{"formula": "2H-aluminium nitride", "case": "B(Al)–N(i) pair, charge +3, Cs symmetry, atom: the defect's N, with 2 N and 1 B as neighbours", "xc": "r2SCAN meta-GGA", "remark": "the structure may be metastable in r2SCAN", "highest local vibrational mode (LVM) frequency with only this atom allowed to move [1/cm]": 1128, "middle principal Einstein frequency of the atom with the rest of the lattice held fixed [1/cm]": 949, "Einstein-oscillator wavenumber ν̃_E for one atom vibrating along its axis of smallest force constant in an otherwise rigid lattice [1/cm]": 655}
{"formula": "GaN(0001), with NH2 on three in four of the top Ga atoms and NH3 on the rest, after adsorbing 1.0 HCl per nm²", "case": "removal of one surface atom as NH3(g), 1.05 nm² cell", "xc": "RPBE//r2SCAN+rVV10", "remark": "not checked against measurements; a rebuilt layer, which a real surface needn't reach; an upper bound; the polar slab has an unscreened field", "ΔE_removal at the most favorable site found, with any ligands drawn from the surface [eV]": 0.18}
{"formula": "a-InZnO (In:Zn = 1:3)", "case": "O atom (bonded to 2 In and 2 Zn at 1.97 to 2.27 Å), quenched, defect-free, sample ID 5", "xc": "HSE06 on r2SCAN geometries", "remark": "such values missed their lab check; a learned potential made the glass", "¹⁷O quadrupolar coupling constant C_Q [MHz]": -2.55}
{"formula": "otherwise bare InP(110)", "case": "reaction AsHC(CH3)3* → AsH* + H* + CH2C(CH3)2(g) (β-hydride elimination; the group's β H atom goes to a surface P atom that is bonded to its site) at two bonded surface atoms (In-AsHC(CH3)3 and P-H), surface cell area 1.47 nm²", "xc": "HSE06-D3(BJ)//r2SCAN+rVV10", "remark": "not checked against measurements", "reaction energy to the separated products [eV]": 2.18, "surface reaction energy excluding product desorption [eV]": 1.66, "energy cost of desorbing the gaseous product from the surface [eV]": 0.52}
{"formula": "amorphous GeO2", "case": "one NH3 molecule", "xc": "rev-vdW-DF2 on r2SCAN+rVV10 geometries", "remark": "not checked against measurements; a learned potential made the glass", "ΔE_sol (free gas → lowest-energy site, negative if exothermic, median over 5 cells) [eV]": -1.27}
{"formula": "β-Ga2O3", "sg": "C2/m", "case": "Li on Ga's site next to a vacancy of O, charge +2, spin 1, on the Ga site with 4 O at a mean 1.84 Å and the O site with 3 Ga at a mean 1.91 Å, about Cs symmetry, nucleus: Ga with 4 O at 1.82 to 1.86 Å, 3.3 Å from the atom with the most spin", "xc": "HSE06 hybrid DFT", "remark": "the isotropic part lacks core polarization", "smallest-magnitude principal value of the ⁶⁹Ga hyperfine tensor [MHz]": -19.6, "middle principal value of A(⁶⁹Ga) by magnitude [MHz]": -20.8, "⁶⁹Ga principal hyperfine coupling constant (largest in magnitude) [MHz]": -20.9}
{"formula": "SH/H-terminated Ge(100)-(2×1), one SH and one H per dimer, with the SH groups all on one side of the row", "case": "etch step (*Ge)2(*GeH)Ge(SH) + HF(g) → (*Ge)(*GeH)GeF(SH) + *GeH (HF breaking the Ge-Ge back bond), site Ge starting with bonds to S at 2.26 Å and to Ge at 2.45, 2.46, 2.50 Å, 1.28 nm² cell", "xc": "transition-state theory on r2SCAN+rVV10", "remark": "this method missed its lab check on barriers; a lower path may exist", "log10(rate/s⁻¹) per free site, from the gas at 1 Torr and 25 °C": -20.5, "log10(rate/s⁻¹) per free site, from the gas at 1 Torr and 250 °C": -10.5, "log10(rate/s⁻¹) per free site, from the gas at 1 Torr and 600 °C": -5.1, "log10 of the rate coefficient in s⁻¹ for crossing the activation barrier from the adsorbed state, 25 °C": -19.0, "log10 of the rate coefficient in s⁻¹ for crossing the activation barrier from the adsorbed state, 250 °C": -5.5, "log10 of the rate coefficient in s⁻¹ for crossing the activation barrier from the adsorbed state, 600 °C": 1.7}
{"formula": "Si0.5Ge0.5(100)-(2×1), with one F on each dimer atom", "case": "etch step (*Ge)GeF3 + F(g) → *Ge• + GeF4(g) (F• breaking the last Ge-Ge back bond; once the site has reacted with 2 F2), 1.22 nm² cell", "xc": "r2SCAN+rVV10", "remark": "this method missed its lab check on barriers; no saddle was found; one random arrangement of the alloy; semilocal DFT tends to lower or remove radicals' barriers", "activation barrier from the start of the path [eV]": 0.00}